Simulation summary

V_O near the Al₂O₃/4H-SiC(0001) interface, 1.8 Å into the amorphous Al2O3 from interface 2, the C face, (000-1), of 4H-SiC against Al2O3, at a site bonded to 3 Al, Fermi level at the VBM of 4H-SiC, against O2 molecules by HISS (remark: one site in one model; includes a wider rearrangement of the stack; not converged with the cell's size; a lower structure may be missing; not checked against measurements) => formation energy for a defect charge of +2 3.70 eV
diamond cubic elemental silicon, antimony–vacancy pair (v_Si–Sb_Si), charge -2, spin 1/2, about D3d symmetry, nucleus: Si with 4 Si at 2.36 to 2.39 Å, 2.39 Å from the atom with the most spin, mean of 6 alike by PBEsol on HSE06 geometries (remark: probably depends on the cell's size; sensitive to the k-mesh; rough, as it's sensitive to the k-mesh; the isotropic part lacks core polarization) => ²⁹Si Fermi contact term -5.32 MHz, ²⁹Si dipolar hyperfine coupling T (A∥ = a_iso + 2T) -2.10 MHz